free pair of neutral vanadium and zirconium atoms, lowest electronic state found, relative to the separate atoms by scalar-relativistic MP2 (remark: not checked against measurements; less sure, as one determinant describes the pair poorly) -> interaction energy (0.8 Å apart) 301.3 eV, interaction energy (1.8 Å apart) -1.276 eV
elementary step Mo(NH$_{3}$)Cl$_{2}$* → MoCl$_{2}$* + NH$_{3}$* on the Mo/N termination of β-Mo$_{2}$N(001) by harmonic transition-state theory on optB88-vdW//rev-vdW-DF2 (remark: the same calculation in rev-vdW-DF2 missed its lab check on barriers) -> log10 of the forward rate constant in s⁻¹ (200 °C) 5.0, log10 of the forward rate constant in s⁻¹ (300 °C) 6.5, log10 of the forward rate constant in s⁻¹ (400 °C) 7.6
w-AlN with 6.25% Si and 2.08% compensating vacancies on the cation sublattice, (0001) film at +1% biaxial strain, one quasi-random Al44Si3N48 cell by r²SCAN+rVV10 -> density 3.219 g/cm³, effective polar phonon frequency (perpendicular to c) 654 cm-1, effective polar phonon frequency (along c) 602 cm-1
clean Mo(110) surface, MoCl5 adsorbed on a full inhibitor layer of N,N-dimethylaniline (bound by PhNMe2 → C8H10N* + ½ H2; 2.0 per nm²), 1.54 nm² cell, gas at 10 Pa by transition-state theory on rev-vdW-DF2//r²SCAN+rVV10 (remark: not checked against measurements; with estimated vibrations) -> log10 of the equilibrium fractional coverage by the intact molecule, ignoring reactions (400 °C) 0.0
aqueous conversion of [In(C5H5N)(H2O)5]³⁺ (octahedral, singlet, ligand bound by 1 ring N) to [In(C5H5N)(H2O)6]³⁺ (pentagonal bipyramidal, singlet, ligand bound by 1 ring N), balanced by liquid water; ligand, in any protonation state: pyridine by PBE0-D3(BJ)/SMD//B3LYP-D4 with no outer waters (remark: not checked against measurements) -> standard Gibbs energy change at 25 °C 23.6 kJ/mol
decomposition step of surface-bound cyclic C(C)CHCHCHCH to cyclic C(C)CCHCHCH plus adsorbed H on Ru(0001) by harmonic transition-state theory on rev-vdW-DF2 (remark: this method missed its lab check on barriers) -> log10 of the forward rate constant in s⁻¹ (200 °C) 5.8, log10 of the forward rate constant in s⁻¹ (300 °C) 7.1, log10 of the forward rate constant in s⁻¹ (400 °C) 8.0, log10 of the backward rate constant in s⁻¹ (300 °C, per site at unit coverages) 8.3
amorphous SiO$_{2}$ surface at a coverage of 4.1 OH per nm², N atom (in a molecule with no bond to the surface; bonded to 2 C; accepting an H bond from O) of intact adsorbed pyridine, coverage 0.69 per nm² by r²SCAN ΔSCF on r²SCAN+rVV10 geometries (remark: its lab check passed, but had no case like this; one small patch, and a learned potential made the glass; the surface is metastable, as it has a lower form) -> core-level N 1s binding energy (from the vacuum level of the adsorbate-free surface, calibrated to one measured line) 404.99 eV
Al$_{2}$MgO$_{4}$ spinel (Fd$\bar{3}$m), Mo atom occupying an Al lattice site (Mo$_{Al}$) by DD-RSH-CAM -> highest stable charge 3 e